r2SCAN+D3(BJ)-ATM predicts that tetragonal VIr₂ (space group No. 141) has a formation energy of -0.53 eV atom⁻¹.